First-principles data

Formula, Space group, Case, Theory, Remark, Formation energy from the elements [eV/atom], observed
Ag2AlGaTe4, I-4, -, DFT (PBEsol), -, -0.26, -
indium monoselenide (InSe), -, sheet, DFT (PBEsol), -, -0.45, -
W2TiCN2, P-6m2, -, DFT (PBE), doubtful: it includes the strain energy of another functional's geometry, -0.75, -
B4Al4P6SbAs, Imm2, -, DFT (PBEsol), -, -0.09, -
CrPtTe2 (chromium platinum telluride), P-3m1, -, DFT (PBEsol), -, -0.04, -
ordered NbAs0.5P0.5, Cm, -, PET-MAD-S 1.6 (machine-learned potential), -, -0.95, -
NaBaPbReO6, F-43m, -, MACE-MPA-0 (machine-learned potential), -, -1.97, -
ordered In0.5Ga0.5Sb0.75P0.25, R3m, -, SevenNet-l3i5 (machine-learned potential), -, -0.15, -
ordered AlP0.5As0.25Sb0.25, R3m, -, PET-MAD-S 1.6 (machine-learned potential), -, -0.53, -
molybdenum monoarsenide (MoAs), I4_1md, -, DFT (PBEsol), -, -0.25, -
Sn2SiGe3, Cmc2_1, -, DFT (PBE), -, 0.05, -
fluorite-type LuH2, Fm-3m, -, revPBE+D3(BJ), doubtful: it includes the strain energy of another functional's geometry, -0.71, formation enthalpy = -49.5 kcal/mol (from dissociation pressures)
Ca2WMoO8, I-4, -, RPBE, doubtful: it includes the strain energy of another functional's geometry, -2.44, -
BiVSe4 (bismuth vanadium selenide), P2/m, "sheet, 1L nanosheet", PBE+D3(BJ), doubtful: the cell's symmetry or starting geometry may have kept it from a lower structure, -0.24, -
lanthanum oxyiodide (LaOI), P4/nmm, "sheet, 1L nanosheet", r2SCAN+D3(BJ), -, -3.22, -
HfTaNbC3 (hafnium tantalum niobium carbide), Imm2, -, DFT (PBEsol), -, -0.80, -
InSbTe3, R3m, "sheet, 1L nanosheet", PET-OMAD-S (machine-learned potential), doubtful: it includes the strain energy of another functional's geometry, -0.16, -
SnCd2F6 (tin cadmium fluoride), I4/mmm, -, DFT (PBE), -, -2.17, -
Co2NiSi6, I4/mmm, -, MACE-MPA-0 (machine-learned potential), -, -0.46, -
ordered Na0.5Li0.5Ta0.75Nb0.25O3, R3, -, MACE-MPA-0 (machine-learned potential), -, -2.77, -
SnSi5Ge5C, Pm, -, PET-MAD-S 1.6 (machine-learned potential), -, 0.22, -
VNbC2 (vanadium niobium carbide), C2/m, -, PET-OMAD-S (machine-learned potential), -, -0.53, -
ordered Sc0.5Al0.25In0.25N, Pmm2, -, PET-OMAD-S (machine-learned potential), -, -1.24, -
Cd2BeSSe2, Imm2, -, DFT (PBEsol), doubtful: it includes the strain energy of another functional's geometry, -0.62, -
ordered Sn0.125Ge0.125Si0.75O2, C2/m, -, SevenNet-l3i5 (machine-learned potential), -, -2.30, -
ordered Cs0.75K0.25Cl, Im-3m, -, DFT (PBE), -, -1.92, -
InGa4As3Sb2, Cm, -, MACE-MPA-0 (machine-learned potential), -, -0.24, -
Al6SiGe, P-6m2, -, TPSS, -, 0.11, -
RbMnTe2 (rubidium manganese telluride), I-4m2, -, AM05, doubtful: it includes the strain energy of another functional's geometry, -0.36, -
Bi2Sb4Te5Se4, -, sheet, DFT (r2SCAN), -, -0.21, -
ordered MgGe0.5Si0.5N2, Pc, -, DFT (PBEsol), doubtful: it includes the strain energy of another functional's geometry, -1.01, -
Zn6Sr3Sb2As4, C2/m, -, PET-OMAD-S (machine-learned potential), -, -0.59, -